| compound | symmetry | system | method | remark | result |
|---|---|---|---|---|---|
| wurtzite GaN | - | (Cd_Ga–Fe_Ga) defect complex, charge -1, spin 5/2, about Cs symmetry, nucleus: Ga with 4 N at 1.94 to 1.95 Å, 3.17 Å from the atom with the most spin, mean of 2 alike, the lower in isotropic coupling's size of 2 such | HSE06 | - | ⁶⁹Ga nuclear quadrupole coupling eQV_zz/h 2.52 MHz; η_Q 0.81; spin-up minus spin-down electron count in the atom's Voronoi cell 0.007 electrons; local s-channel spin population (PAW-sphere projection) 0.002 electrons; N_p↑ − N_p↓ in the atom's PAW sphere 0.004 electrons; d contribution to the site's PAW-sphere spin magnetisation 0.003 electrons |
| hydroxylated m-HfO2(-111) with 2.3 terminal and 2.3 bridging OH groups per nm² | - | band of the O-H stretch of OH bonded to two Hf (2 modes per cell) at the reacting site before the step O-H* + HfCp2Cl2 → O-Hf(C5H5)2Cl* + HCl, 1.3 nm² cell | PBEsol | such values missed their lab check in r2SCAN+rVV10; other bonds also changed, which the equation doesn't show | intensity-weighted average harmonic wavenumber 3636 cm^-1 |
| bare RuAl(110) | - | ordered monolayer of the carboxylic acid C12H22O2 (R-COOH → RCOO* + ½ H2, R = undec-10-enyl), 3.19 molecules per nm², 2 per cell | rev-vdW-DF2 | this kind of calculation missed its lab check; r2SCAN+rVV10's magnetism here may be an artefact; such tilts were far too large | average angle between the molecular tails and the surface normal 56.5 ° |
| RhCl(CO)2 on Rh(100) | - | - | RPBE//rev-vdW-DF2 | the same calculation in rev-vdW-DF2 missed its lab check on binding energies; some starts fell apart, so it may be short-lived | harmonic Gibbs free energy of adsorption at 10 Pa and 200 °C -1.08 eV; harmonic Gibbs free energy of adsorption at 10 Pa and 300 °C -0.81 eV; harmonic Gibbs free energy of adsorption at 10 Pa and 400 °C -0.53 eV |
| amorphous SiO2 with 4.1 OH per nm² | - | reaction O-H* + O-B(NMe2)2* → (O)2B(NMe2)* + HNMe2 (later ligand exchange; following O-H* + B(NMe2)3 → O-B(NMe2)2* + HNMe2; the grafted B is bonded to one O of the surface), 1.45 nm² cell | HSE06-D3(BJ)//r²SCAN+rVV10 | not checked against measurements; one patch of a glass that a learned potential made | reaction energy to the separated products 0.26 eV; reaction energy to the infinitely separated products, at the most favorable site found 0.19 eV; surface reaction energy before desorption of the gaseous product -0.24 eV; volatile by-product desorption energy 0.50 eV |
| cubic Y2O3 | - | (Al_Y–Al_Y) defect complex, charge +1, spin 1/2, on the Y site with 6 O at a mean 2.28 Å and the Y site with 6 O at a mean 2.28 Å, about C1 symmetry, nucleus: Y with 6 O at 2.22 to 2.38 Å, 4.68 Å from the atom with the most spin | HSE06 | a lower, rearranged state exists; the isotropic part lacks core polarization | smallest-magnitude principal component of A(⁸⁹Y) -0.95 MHz; intermediate-magnitude principal component of A(⁸⁹Y) -0.97 MHz; largest-magnitude principal value of the ⁸⁹Y hyperfine tensor -3.46 MHz |
| zircon (ZrSiO4) | - | (La_Zr–V_O) defect complex, charge +2, spin 1/2, about C1 symmetry, nucleus: Zr with 8 O at 2.05 to 2.31 Å, 2.12 Å from the atom with the most spin | HSE06 | the defect's images may have set the spin's place; the isotropic part lacks core polarization | Zr-91 spin-dipolar hyperfine constant A_dip (A∥ = A_iso + 2A_dip) 0.47 MHz |
| amorphous InGaZnO4 with 6.9 OH per nm² | - | band of the O-H stretch of weakly hydrogen-bonded OH bonded to Ga and In (one mode per cell) at the reacting site after the step O-H* + O-SiMe2(NMe2)* → (O)2SiMe2* + HNMe2 (earlier: SiMe2(NMe2)2 binds at O-H and loses NMe2 as HNMe2), 1.2 nm² cell | r²SCAN+rVV10 | not checked against measurements; one small patch, and a learned potential made the glass; the product may have lower forms | IR intensity per cell with the field normal to the surface 24 km/mol |
| initially bare 4H-SiC(11-20), after adsorbing 11.2 HF per nm² | - | removal of one surface atom as SiF4(g), 1.07 nm² cell | r²SCAN+rVV10 | not checked against measurements; a rebuilt layer, which a real surface needn't reach; an upper bound | energy cost of removal at the easiest site found, with any ligands abstracted from the surface 2.98 eV |
| bare Si0.5Ge0.5(100), with buckled dimers (p(2×2)) | - | one impact of a neutral 50 eV Ar atom, incident at 75° from the normal, on a line that passes 1.37 Å from Ge 1.4 Å below the top and 1.78 Å from Si 0.9 Å below the top, slab at 0 K, depths below the host's highest atom, negative above it | r²SCAN molecular dynamics | one trajectory, not a mean | instantaneous projectile kinetic energy (t = 0.8 fs) 50.01 eV; instantaneous projectile kinetic energy (t = 5 fs) 49.99 eV; instantaneous projectile kinetic energy (t = 9.2 fs) 49.94 eV; instantaneous projectile kinetic energy (t = 13.4 fs) 49.92 eV; instantaneous projectile kinetic energy (t = 17.6 fs) 49.95 eV; instantaneous projectile kinetic energy (t = 21.8 fs) 50.01 eV |
| monoclinic ZrO2 | - | (Ca_Zr–Ti_Zr) defect complex, charge -1, spin 1/2, about C1 symmetry, nucleus: Ti with 6 O at 1.84 to 2.15 Å, part of the defect, 2.83 Å from the atom with the most spin | HSE06 | transition-metal guests' couplings missed their lab check; this charge is never the stable one | ⁴⁷Ti principal hyperfine coupling constant (smallest in magnitude) 1.92 MHz; principal value of A(⁴⁷Ti) with the second-largest magnitude 2.15 MHz; principal value of A(⁴⁷Ti) with the largest magnitude 2.33 MHz; core-polarization contribution to the ⁴⁷Ti isotropic hyperfine coupling -1.22 MHz |
| subsurface interstitial S under the W(100) surface | - | 1.2 S atoms/nm², most stable site 2.15 to 4.3 Å deep | rev-vdW-DF2 | a host atom moved far off its site | S height above the topmost atoms of the clean surface -2.27 Å; S–W nearest-neighbour distance 2.26 Å; S Bader charge -1.07 e |
| vitreous GeSe | - | reaction Ge-Ge + H2O → Ge-OH + H-Ge of one molecule with one Ge-Ge bond, at one 2.59 Å bond picked for a low transition state and for a low product, with the attacked Ge bonded to 2 Se and 1 Ge, and the leaving Ge to 3 Se and 1 Ge at angles of 107°, 116° and 122° to the bond | transition-state theory on r²SCAN+rVV10 | not checked against measurements; a learned potential made the glass; the highest of 2 saddles; no tunnelling or back reaction | log₁₀(k_0/s⁻¹) at 25 °C, with the zero-point term absorbed into the prefactor k_0 12.2; log10 of the first-order rate constant in s⁻¹ at 400 °C for a molecule adjacent to the bond 8.3; log10 of the rate in s⁻¹, normalized per bond, at the equilibrium gas loading for 1 bar and 400 °C 2.1; log₁₀(k_0/s⁻¹) at 400 °C, with the zero-point term absorbed into the prefactor k_0 11.9; log10 of the first-order rate constant in s⁻¹ at 900 °C for a molecule adjacent to the bond 9.8; log10 of the rate in s⁻¹, normalized per bond, at the equilibrium gas loading for 1 bar and 900 °C 3.7 |
| Mg- and Nb-codoped o-ZrO2 (Pca2₁), Mg at 6.25% and Nb at 12.5% of the cation sublattice | - | stress-free, one quasi-random Zr26Nb4Mg2O64 cell, uniform polarization reversal with oxygen crossing the cation planes, through Pbcm | r²SCAN+rVV10 | this method missed its lab check; real films switch at far lower fields | E_c (intrinsic, max. path slope, forward) 13.5 MV/cm; E_c (intrinsic, max. path slope, backward) 15.1 MV/cm |
| O vacancy near the interface of an amorphous Al2O3 layer on a MoS2 monolayer | - | 2.8 Å into the amorphous Al2O3 from interface 2, at a site bonded to 3 Al, Fermi level at the VBM of monolayer MoS2, against O2 molecules | HISS | one site in one model; includes a wider rearrangement of the stack; not checked against measurements | defect formation energy E_f for q = +1 3.85 eV |
| unsupported 6-cation-layer (111) slab cleaved from ferroelectric o-HfO2 (Pca21) | - | polar axis c, 1×2 cell, with 2 × (OH⁻ added on the positive face and H⁺ added on the negative face), doped with 1 Si for Hf per 90 Å² cell, dopants in the outermost cation layer at the polarization's negative face | r²SCAN+rVV10 | this method missed its lab check | E_seg(Si) relative to a mid-film site (negative means segregation is preferred) -1.413 eV per Si |
| hydroxylated wurtzite ZnO(0001), with 5.6 bridging OH per nm² | - | surface O atom (bonded to H and Zn, and to Ga of the adsorbate; 0.4 Å above the adsorbate-free surface's top heavy atom) beside the adsorbed product of the step O-H* + O-GaMe2* → (O)2GaMe* + CH4 (earlier: GaMe3 binds at O-H and loses Me as CH4), coverage 0.92 per nm² | HSE06 ΔSCF on r²SCAN+rVV10 geometries | its lab check passed, but had no case like this; the slab has an unscreened polarization field; the slab's own field lowers the top's lines by roughly 0.2 eV against the substrate's; the product may have lower forms | O 1s binding energy (referenced to the vacuum level of the adsorbate-free surface, calibrated to one measured line) 534.63 eV; O 1s relative binding energy (substrate line set to zero) 1.51 eV |
| P21/c monoclinic phase of ZrO2 with Sr dopants on 6.25% of cation sites and W co-dopants on 6.25% | - | stress-free, one quasi-random Zr28Sr2W2O64 cell | r²SCAN+rVV10 | not checked against measurements | average ion-clamped dielectric constant ε_∞ 4.96 |
| amorphous In-Ga-Zn-O (In:Ga:Zn = 2:1:1) | - | O atom (neighbours Ga at 1.88 Å (which has 5 O), Zn at 2.08 Å (4 O), Zn at 2.10 Å (5 O), In at 2.15 Å (5 O)), defect-free, quenched sample 7, 1 eV broadening, energy scale calibrated to ZnO's measured peak | r²SCAN with half a core hole | such values missed their lab check; a learned potential made the glass | photon energy at which the O K-edge absorption cross section first reaches 0.25 Mb 531.84 eV; center of mass of the O K-edge XAS spectrum between 528 and 548 eV 539.09 eV; E_peak (O K-edge XAS, peak 1 of 3) 534.7 eV; O K-edge photoabsorption peak location (no. 2 of 3) 538.7 eV; O K-edge photoabsorption peak location (no. 3 of 3) 542.8 eV |
| wurtzite AlN | - | (Be_Al–Ti_Al) defect complex, charge -1, spin 1/2, about Cs symmetry, nucleus: N with 3 Al at 1.87 Å and 1 Ti at 2.14 Å, 2.14 Å from the atom with the most spin | HSE06 | - | isotropic ¹⁴N hfcc -3.11 MHz; ¹⁴N anisotropic hyperfine constant b (A∥ = a + 2b) 1.07 MHz; ¹⁴N quadrupole coupling constant e²qQ/h 0.26 MHz; η_Q 0.40; spin-up minus spin-down electron count in the atom's Voronoi cell 0.027 electrons; local s-channel spin population (PAW-sphere projection) -0.001 electrons |
| unsupported 8-cation-layer Hf0.5Zr0.5O2 (100) slab cleaved from the tetragonal P42/nmc phase | - | indexed on a 3.6 × 3.6 × 5.2 Å cell, Hf and Zr in alternate planes, with 1 × (O added as a peroxide) on each face per 37 Å² cell | one-shot HSE06 on r²SCAN+rVV10 orbitals and geometries | not checked against measurements | total energy of the corresponding bulk phase relative to the bulk m-phase (P21/c) 125.5 meV per cation |
| cleavage of Al(CH3)Cl2* into Al(CH3)Cl* + Cl* on a D0₂₃ ZrAl3(110) slab terminated by Al | - | - | harmonic transition-state theory on r²SCAN+rVV10//rev-vdW-DF2 | the same calculation in rev-vdW-DF2 missed its lab check on barriers | log10 k_fwd (s⁻¹) at 200 °C 11.1; log10 k_fwd (s⁻¹) at 300 °C 11.4; log10 k_fwd (s⁻¹) at 400 °C 11.6; log₁₀(k_−1/s⁻¹), reverse step, per site with θ = 1 for each reacting adsorbate, T = 300 °C 11.2; log10 of the reactive sticking coefficient at 300 °C 0.0 |
| MgO | Fm-3m | B on Mg's site next to Ti on Mg's site, charge +2, spin 1/2, about C1 symmetry, nucleus: B with 3 O at 1.40 Å and 3 Mg at 2.43 Å, part of the defect, 3.67 Å from the atom with the most spin | PBEsol on HSE06 geometries | - | isotropic hyperfine parameter a for ¹¹B 0.15 MHz; b(¹¹B) (A∥ = a + 2b) 0.50 MHz; e²qQ/h for ¹¹B 3.20 MHz; spin-up minus spin-down electron count in the atom's Voronoi cell 0.000 electrons |
| zinc-blende GaP | F-43m | Cr_Ga, charge -2, spin 5/2, about Td symmetry, nucleus: P with 3 Ga at 2.31 Å and 1 Cr at 2.40 Å, 2.4 Å from the atom with the most spin, mean of 4 alike | PBEsol on HSE06 geometries | the isotropic part lacks core polarization; in a test radical the isotropic part was over 25% off the all-electron value | ³¹P isotropic hyperfine interaction a_iso -30.3 MHz; ³¹P anisotropic hyperfine coupling constant b (A∥ = a + 2b) -0.25 MHz |